{"formula": "amorphous SiO2 with 4.1 OH/nm²", "case": "band of the rock of CH3 bonded to N (mixed with the rock of CH3 bonded to C; rock of CH2 bonded to C and N; the higher in wavenumber of 2 such; one mode per cell) at the reacting site after the step (O)2Hf(NEtMe)2* + H2O → (O)2Hf(NEtMe)(OH)* + HNEtMe (earlier: Hf(NEtMe)4 binds at O-H and loses NEtMe as HNEtMe, then the grafted group loses NEtMe as HNEtMe to another O-H), computational cell 1.5 nm² in area", "xc": "r2SCAN+rVV10", "remark": "one small patch, and a learned potential made the glass; the product may have lower forms", "fraction of the band's vibrational character from the assigned motion [%]": 29}